First-principles data

r2SCAN+rVV10 run on amorphous Sn0.7Si0.21Ga0.09O1.95 (remark: a learned potential made the glass; this method failed its lab check; its conductivities tend to be low) finished: Allen-Feldman thermal conductivity at 300 K = 0.661 W/(m K), thermal diffusivity at 300 K = 0.293 mm²/s
r2SCAN+rVV10 run on amorphous Ti0.5Zr0.35Ta0.15O2.08 (remark: a learned potential made the glass) finished: Cahill-Pohl minimum thermal conductivity at 300 K = 1.1 W/(m K), Cahill-Pohl minimum thermal conductivity at high temperature = 1.3 W/(m K), longitudinal speed of sound = 5.79 km/s, transverse speed of sound = 3.03 km/s
r2SCAN+rVV10 run on amorphous hafnium lutetium oxynitride (Lu/(Hf+Lu) = 0.3, N/(N+O) = 0.5) (remark: a learned potential made the glass; this method failed its lab check; its conductivities tend to be low) finished: Allen-Feldman thermal conductivity (600 K) = 0.906 W/(m K)
r2SCAN with HSE06's shift run on amorphous Ge28S52Se20 (remark: a learned potential made the glass) finished: refractive index at 1550 nm = 2.149